Computed values

Within DD-PBE0 on HSE06 geometries, an Al–F defect pair (Al$_{Sn}$–F$_{O}$) in tetragonal rutile SnO$_2$ (charge +1, spin 1/2, about Cs symmetry, nucleus: Sn with 6 O at 2.05 to 2.11 Å, 4.62 Å from the atom with the most spin, mean of 2 alike) (remark: the isotropic part lacks core polarization) is found to have an isotropic component of the tin-119 hyperfine tensor of 28.7 MHz and an anisotropic part (A∥ − a)/2 of the ¹¹⁹Sn hyperfine interaction of -1.82 MHz.